Calculated properties

[r2SCAN on rescaled RPBE geometries] Co in Fm-3m, Br trapped at a vacancy, ferromagnetic, Br next to 12 Co (remark: not checked against measurements; the small cell strains the interstitial, raising its energy; this functional tends to overestimate metals' moments): binding energy of interstitial Br to the vacancy (positive if they attract, without zero-point energy) = 5.25 eV, binding energy of interstitial Br to the vacancy (positive if they attract, with zero-point energy from RPBE) = 5.28 eV
[DFT-r2SCAN] RuSi in Pm-3m, Br trapped at a vacancy of Ru, Br next to 8 Si and 4 Ru (remark: not checked against measurements; the small cell strains the interstitial, raising its energy): binding energy of interstitial Br to the vacancy (positive if they attract, without zero-point energy) = 4.92 eV, binding energy of interstitial Br to the vacancy (positive if they attract, with zero-point energy) = 4.94 eV
[RPBE on rescaled r2SCAN geometries] HfN in Fm-3m, Br trapped at a vacancy of N, Br next to 6 Hf and 12 N (remark: not checked against measurements; the small cell strains the interstitial, raising its energy): binding energy of interstitial Br to the vacancy (positive if they attract, without zero-point energy) = 5.25 eV, binding energy of interstitial Br to the vacancy (positive if they attract, with zero-point energy from r2SCAN) = 5.25 eV
[PBEsol on rescaled r2SCAN geometries] Ni2Al3 in P-3m1, Br at a vacancy trap on the Al sublattice, energetically preferred site on the aluminum sublattice, bromine adjacent to 5 Ni and 3 Al (remark: not checked against measurements; the lowest interstitial has a host atom off its site, which may take a high barrier to reach; includes the vacancy's move to another kind of site): binding energy of interstitial Br to the vacancy (positive if they attract, without zero-point energy) = 3.35 eV, binding energy of interstitial Br to the vacancy (positive if they attract, with zero-point energy from r2SCAN) = 3.36 eV